DFT results

We ran GGA-PBEsol on Ni₂MgSn [Fm3̄m] and found that its bulk modulus is 129 GPa. When Ca2Fe2OS2F2 [I4/mmm] is calculated with PET-OMat-S (machine-learned potential), the bulk modulus is 72 GPa.